formula	symmetry	case	theory	remark	result
atomic sulfur incorporated interstitially just below the (111)-oriented Pd surface	-	1.7 S atoms/nm², most stable site up to 2.15 Å deep	BEEF-vdW on rescaled rev-vdW-DF2 geometries	the same calculation in rev-vdW-DF2 missed its lab check on pure metals; a host atom moved far off its site	E_abs (S reference: H2S(g) − H2(g), exothermic if < 0) -0.55 eV; energy difference ΔE with respect to S at the surface adsorption site 1.03 eV
cobalt disilicide (CoSi2)	Fm-3m	bound He–vacancy pair, with the vacancy on the Si site,, He next to 7 Si and 6 Co	r2SCAN	-	shortest He-Si interatomic distance 2.35 Å; shortest He-Co interatomic distance 2.57 Å; He–vacancy distance (vacancy on the nearest ideal Si site) 2.22 Å
germanium vacancy (V_Ge) near the interface of SiO2 with (001)-oriented Si0.5Ge0.5 biaxially strained to match silicon	-	4.9 Å into the Si0.5Ge0.5 from interface 1, at a site bonded to 2 Ge + 2 Si	HISS	one site in one model; shallow levels aren't counted; the defect moves or rebonds away from this site; its rebonding leaves an atom further out short of a bond	charge state with minimum formation energy at the Si0.5Ge0.5 VBM 0.00 e; equilibrium charge state with EF at the conduction band edge of Si0.5Ge0.5 -2 e
4H-silicon carbide	-	phosphorus dopant on a carbon site adjacent to a vanadium dopant on a silicon site, 4H polytype, charge +1, spin 1/2, on the quasi-cubic site of C and the quasi-cubic site of Si, about Cs symmetry, nucleus: V with 4 C at 1.89 to 2.40 Å, 1 P at 2.31 Å and 1 Si at 2.63 Å, part of the defect and with the most spin	DD-PBE0 on HSE06 geometries	-	N↑ − N↓ in the atom's Voronoi cell 0.928 electrons
HfC	Fm-3m	-	r2SCAN	-	QTAIM atomic charge of Hf surrounded by 6 C 2.01 e; QTAIM atomic charge of C surrounded by 6 Hf -2.01 e
SiMe3Cl adsorbed on β-Si3N4(0001) with 6.0 Si-H and 6.0 NH per nm²	-	coverage 0.67 per nm², intact	r2SCAN+rVV10	-	minimum nonbonded Cl(ads)···H(surf) distance 2.61 Å; largest Si-Cl bond length change, adsorbed minus free molecule 0.024 Å
cubic yttria	-	nitrogen dopant on an oxygen site, net spin 1 μB at charge 0 and 0 μB at charge -1	HSE06 + one-dimensional multiphonon theory	the host also self-traps holes; other routes probably dominate; such values missed their lab check badly, and real capture can be far faster	direct multiphonon hole capture cross-section at room temperature, charge state -1 4e-19 cm²; direct multiphonon hole capture cross-section at 150 K, charge state -1 1.3e-19 cm²; direct multiphonon hole capture cross-section at 450 K, charge state -1 1.7e-18 cm²; hole capture coefficient Cp at room temperature by direct multiphonon capture, initial charge state -1 2.8e-12 cm³/s; thermal activation energy of σp near 300 K, hole capture by the defect in charge state -1 0.08 eV
ordered Hf0.5Zr0.5O2	P-1	platinum interstitial, an ordered alloy	r2SCAN	-	distance between Pt and its nearest neighbor O in the +4 charge state 2.00 Å; distance between Pt and its nearest neighbor O in the +2 charge state 2.01 Å; distance between Pt and its nearest neighbor O in the 0 charge state 1.99 Å; distance between Pt and its nearest neighbor O in the -2 charge state 2.20 Å
InP	F-43m	Mg on In's site at the In core of the 90° Shockley partial, Burgers vector 1/6⟨112⟩, line along ⟨110⟩, glide plane (111), core structure: glide set, with the double-period reconstruction, one defect per 16.7 Å of line	r2SCAN	not checked against measurements; includes the potential of a charged line, which depends on the cell	(+1/-1) transition level above the bulk valence band maximum for the defect at the dislocation core 0.83 eV
anatase TiO2 co-doped with 2 Zn and 4 Sb on Ti sites per 12 formula units	-	lowest arrangement found, stress-free, space group Cc	PBEsol	not checked against measurements	lowest Γ-point optical phonon frequency (36-atom cell, no LO-TO splitting) 86 cm^-1; max. optical phonon freq. at Γ (36-atom cell, no NAC) 826 cm^-1
elementary step Si2H6* → SiH3SiH2* + H* on the Ni/Si-terminated NiSi(111) surface precovered by 0.6 iPr-dad nm⁻²	-	1.54 nm² cell, iPr-dad: 1,4-diisopropyl-1,4-diazabutadiene	harmonic transition-state theory on r2SCAN+rVV10//rev-vdW-DF2	the same calculation in rev-vdW-DF2 missed its lab check on clean surfaces' barriers; an adsorbed state may be short-lived	log10(kf/s⁻¹) at 200 °C 12.9; log10(kf/s⁻¹) at 300 °C 13.0; log10(kf/s⁻¹) at 400 °C 13.0
the reaction Al(CH3)2Cl* → Al(CH3)Cl* + CH3* on Al-terminated Al3Ti(110) precovered with 6.4 I per nm²	-	1.4 nm² cell	harmonic transition-state theory on r2SCAN+rVV10//rev-vdW-DF2	the same calculation in rev-vdW-DF2 missed its lab check on clean surfaces' barriers; the layer has a lower arrangement that the search missed; the barrier may be too high, as the path starts above the reactants' lowest state; the surface itself rearranges; counts from the reactant's rearranged layer; the top may be too high, as its layer is in a higher form than the reactant's; DFT didn't follow the whole path; may be too fast, as any rise to the separated fragments isn't counted	log10 of the reactive sticking coefficient at 300 °C, neglecting site blocking by the layer -18.5
Nb2N	P-31m	Cd migration by the vacancy mechanism, on Nb's site, paired with a vacancy of Nb	PBEsol on r2SCAN geometries	not checked against measurements	binding energy of the solute–vacancy pair (positive values mean binding) 0.36 eV
amorphous-phase In2O3	-	In atom (bonded to 6 O at 2.10 to 2.35 Å), defect-free, quenched sample 6	LAK on r2SCAN geometries	such values missed their lab check, which had only other elements; a learned potential made the glass	¹¹⁵In NMR quadrupolar coupling parameter C_Q 172 MHz
reaction Al(hfac)(CH3)2* → Al(hfac)(CH3)* + CH3* on Rh(111)	-	hfac: hexafluoroacetylacetonate	harmonic transition-state theory on rev-vdW-DF2	this method missed its lab check on barriers; a bond is so stretched that an adsorbate may be little more than its pieces	log10(kf/s⁻¹) at 200 °C 11.5; log10(kf/s⁻¹) at 300 °C 11.7; log10(kf/s⁻¹) at 400 °C 11.9
pentatitanium trisilicide (Ti5Si3)	P63/mcm	bound Cl–vacancy pair, with the vacancy on the Ti site,, the lowest of the inequivalent Ti sites, Cl next to 5 Ti	r2SCAN	rough, from a coarse k-mesh	defect relaxation volume 7.9 Å^3
ruthenium monosilicide (RuSi)	Pm-3m	osmium diffusing by the vacancy mechanism, on Ru's site, paired with a vacancy of Ru	PBEsol on r2SCAN geometries	not checked against measurements	binding energy of the solute–vacancy pair (positive values mean binding) 0.04 eV
a-InGaZnO4 terminated by OH at an areal density of 6.9 nm⁻²	-	band of the bend of OH bonded to In and Zn (the lower in wavenumber of 2 such; one mode per cell) at the reacting site before the step O-H* + AlMe3 → O-AlMe2* + CH4, 1.2 nm² cell	rev-vdW-DF2	such values missed their lab check in r2SCAN+rVV10; one small patch, and a learned potential made the glass; less sure, as it couples to atoms that were held	harmonic vibrational frequency 648 cm^-1
gas-phase protolysis Pt(CH3)CpF2 + HF → PtCpF3 + CH4	-	-	ωB97M-V//ωB97X-D3(BJ)	this method missed its lab check on activation energies	ΔH‡ (298 K, singlet path, vs. separated reactants) 212.9 kJ mol⁻¹
fluorite calcium fluoride	-	yttrium dopant on a calcium site, net spin 1 μB at charge 0 and 0 μB at charge -1, in a metastable form at charge -1	HISS	one charge is never the lowest (negative U); one charge would lose its carrier to a band; such barriers missed their lab check, and real ones can be far lower	ΔEb for electron capture, q = 0 (classical, from potential energy curves along the configuration coordinate) 0.37 eV
gallium(III) nitride (GaN)	-	cadmium dopant on a gallium site adjacent to a scandium dopant on a gallium site, charge -1, atom: Sc with 4 N at 2.01 to 2.08 Å, part of the defect	PBEsol ΔSCF on r2SCAN geometries	such values missed their lab check, which had only other elements	Sc 2p binding energy minus that of scandium substituting for gallium in charge state 0 -0.59 eV
amorphous InGaZnO_x (In/Ga/Zn molar ratio 2/1/2)	-	O atom (neighbours Ga at 1.90 Å (which has 4 O), Zn at 2.02 Å (4 O), In at 2.13 Å (5 O), In at 2.32 Å (5 O); 1.67 Å from the defect) at an O vacancy (charge +2; the missing O was bonded to 2 In, 1 Ga and 1 Zn; nearest metals Ga at 1.6 Å, Zn at 2.1 Å, In at 2.6 Å, In at 2.8 Å and Zn at 3.4 Å)	HSE06 ΔSCF on r2SCAN geometries	not checked against measurements; a learned potential made the glass; without the cell's charged background, about 0.2 eV higher per unit of positive charge	EB(O 1s) − ⟨EB(O 1s, defect-free film)⟩ 0.48 eV
amorphous In-Ga-O with In:Ga = 1:2	-	O atom (bonded to 1 In and 2 Ga; 2.96 Å from the defect) at an O vacancy holding two H (charge +2; as one H on metal and a hydroxyl; the missing O was bonded to 2 In and 1 Ga; nearest metals Ga at 1.9 Å, In at 2.3 Å, In at 2.4 Å, In at 3.4 Å and Ga at 3.5 Å)	r2SCAN	such values missed their lab check; a learned potential made the glass; includes a lasting rearrangement of the glass	¹⁷O quadrupolar coupling constant C_Q 5.65 MHz; quadrupolar asymmetry 0.28
fluorinated wurtzite ZnO(10-10) with 11.9 F per nm²	-	surface O atom (bonded to 2 Zn, and to Cl of the adsorbate; 1.6 Å below the adsorbate-free surface's top heavy atom) beside reacted ClF3 (split into ClF2 (on O and Zn) and F (on Zn)), coverage 0.75 per nm²	HSE06 ΔSCF on r2SCAN+rVV10 geometries	its lab check passed, but had no case like this; the surface is metastable, as it has a lower form; other products may be lower; less sure, as electrons probably drifted into a level that the hole pulls down	O 1s BE (vs. E_vac of the adsorbate-free surface, one-point calibration to experiment) 539.88 eV; O 1s binding energy shift relative to the substrate peak 2.64 eV